Computed values

Si (silicon) in Fd$\bar{3}$m, #227, interstitial H at the Frank partial of vacancy type, Burgers vector 1/3⟨111⟩, line along ⟨110⟩, fault plane (111), core structure: 5/7 ring, with every atom fourfold, one defect per 15.4 Å of line
functional: r2SCAN
remark: not checked against measurements
+1/0 charge-state transition energy at the dislocation core, referenced to the bulk valence band edge: 0.30 eV
0/-1 charge-state transition energy at the dislocation core, referenced to the bulk valence band edge: 0.46 eV
ε(+1/-1) − E$_{VBM}$ in the bulk: 0.56 eV

SiC (silicon carbide) in P6$_{3}$mc, #186, Ni on Si's site at the threading edge (a-type) dislocation, 4H, Burgers vector b = 1/3⟨11-20⟩, dislocation line ∥ [0001], (1$\bar{1}$00) glide plane, most stable core found, one defect every 10.1 Å along the dislocation
functional: r2SCAN
remark: not checked against measurements
0/-1 charge-state transition energy at the dislocation core, referenced to the bulk valence band edge: 0.98 eV
ε(+1/0) − E$_{VBM}$ in the bulk: 0.34 eV
ε(0/-1) − E$_{VBM}$ in the bulk: 0.76 eV
ε(-1/-2) − E$_{VBM}$ in the bulk: 2.15 eV

AlN (aluminum nitride) in P6$_{3}$mc, #186, H on N's site at the threading mixed (a+c) dislocation, b = 1/3⟨11-23⟩, line direction [0001], slip plane (1$\bar{1}$00), lowest-energy core found, one defect every 10.0 Å along the line
functional: HSE06 on r²SCAN geometries
remark: not checked against measurements
ε(-1/-2) − E$_{VBM}$ in the bulk: 5.24 eV

Ge (germanium) in Fd$\bar{3}$m, #227, interstitial Ge at the perfect screw dislocation, Burgers vector 1/2⟨110⟩, line along ⟨110⟩, core structure: glide set, reconstructed with a double period, one defect per 16.1 Å of line
functional: r2SCAN
remark: not checked against measurements
ε(+2/0) − E$_{VBM}$ in the bulk: 0.17 eV

GaAs (gallium arsenide) in F$\bar{4}$3m, #216, Mn on Ga's site at the As core of the perfect 60° dislocation, Burgers vector 1/2⟨110⟩, line along ⟨110⟩, glide plane (111), core structure: glide set, with a 5/7 ring and a single period, one defect per 16.0 Å of line
functional: r2SCAN
remark: not checked against measurements
ε(0/-1) − E$_{VBM}$ in the bulk: 0.11 eV

AlAs (aluminum arsenide) in F$\bar{4}$3m, #216, As on Al's site at the As core of the perfect 60° dislocation, Burgers vector 1/2⟨110⟩, line along ⟨110⟩, glide plane (111), core structure: glide set, with a 5/7 ring and a single period, one defect per 16.1 Å of line
functional: r2SCAN
remark: not checked against measurements
ε(+2/+1) − E$_{VBM}$ in the bulk: 0.39 eV
ε(+1/0) − E$_{VBM}$ in the bulk: 0.87 eV

InP (indium phosphide) in F$\bar{4}$3m, #216, C on P's site at the In core of the 30° Shockley partial, Burgers vector 1/6⟨112⟩, line along ⟨110⟩, glide plane (111), core structure: glide set, with its core atoms paired along the line, one defect per 16.7 Å of line
functional: HSE06 on r²SCAN geometries
remark: not checked against measurements; includes the potential of a charged line, which depends on the cell
+1/-1 charge-state transition energy at the dislocation core, referenced to the bulk valence band edge: 1.17 eV

GaP (gallium phosphide) in F$\bar{4}$3m, #216, Zn on Ga's site at the Ga core of the 30° Shockley partial, Burgers vector 1/6⟨112⟩, line along ⟨110⟩, glide plane (111), core structure: glide set, with its core atoms paired along the line, one defect per 15.4 Å of line
functional: HSE06 on r²SCAN geometries
remark: not checked against measurements; includes the potential of a charged line, which depends on the cell
+1/-1 charge-state transition energy at the dislocation core, referenced to the bulk valence band edge: 1.21 eV